Computed values

| Crystal | Case | Functional | Remark | E_seg relative to a substitutional site in bulk Ir (negative if bound) [eV] |
|---|---|---|---|---|
| ruthenium impurity at the CSL Σ9 (221)[1-10] symmetric tilt boundary in fcc iridium | Ir-site substitution at the loosest site, GB area per solute 0.89 nm² | DFT-r2SCAN | this method missed its lab check | 0.09 |